Simulation summary

tetragonal Cs2PbSnBr4Cl2 (space group I4/mmm) by DFT (PBEsol) => hole effective mass (harmonic mean over directions) 0.085 m_e